crystal	symmetry	functional	average linear thermal expansion coefficient at 300 K (PBEsol) [10⁻⁶/K]	DFT-PBEsol average linear TEC in the range 300–1000 K [10⁻⁶/K]	Grüneisen γ (PBEsol, 300 K)	isochoric thermal pressure coefficient at 300 K calculated with the PBEsol functional [MPa/K]
Sc7Si2Te2	Imm2	PBEsol, quasi-harmonic to first order	11.6	12.3	1.50	2.77